Formula; Symmetry; Case; Method; Remark; Result
L10 PdHg; -; Pd(Hg)× center, periodic cell with 32 atoms; DFT (r2SCAN); -; "average outward breathing displacement of the defect's nearest neighbours -0.033 angstrom; maximum change in position of a host atom 0.117 angstrom"
monoclinic TaNbO5; No. 12; V(Nb)× center, periodic cell with 28 atoms; DFT (PBE); doubtful: the result may have an error that comes from the set-up or the analysis; average outward breathing displacement of the defect's nearest neighbours -0.529 angstrom
tetragonal K2PdCl4; No. 123; V(K)× center, 28-atom simulation cell, +0.75% equibiaxial strain parallel to (001); DFT (PBEsol); -; "average outward breathing displacement of the defect's nearest neighbours 0.072 angstrom; maximum change in position of a host atom 0.174 angstrom"
trigonal CoAl2; No. 164; V(Co)× center, periodic cell with 27 atoms; DFT (PBEsol); -; "average outward breathing displacement of the defect's nearest neighbours -0.071 angstrom; maximum change in position of a host atom 0.082 angstrom"
orthorhombic ordered Sn0.25Si0.75O2; No. 65; V(O)× center (next to 1 O, 2 Si and 1 Sn), periodic cell with 24 atoms; DFT (PBE); -; "average outward breathing displacement of the defect's nearest neighbours -0.223 angstrom; maximum change in position of a host atom 0.801 angstrom"
orthorhombic W3VS8; No. 25; v(S)× center (site 4 of 4), periodic cell with 24 atoms; PBE+D3(BJ); -; "average outward breathing displacement of the defect's nearest neighbours -0.035 angstrom; maximum change in position of a host atom 0.055 angstrom"
trigonal Ti3Co3GeSi2; No. 157; Ge(Si)× center, periodic cell with 27 atoms; DFT (PBE); -; "average outward breathing displacement of the defect's nearest neighbours 0.039 angstrom; maximum change in position of a host atom 0.058 angstrom"
GeSiO4; P21; neutral Si vacancy, 24-atom cell; DFT (PBE); -; "average outward breathing displacement of the defect's nearest neighbours -0.205 angstrom; maximum change in position of a host atom 0.573 angstrom"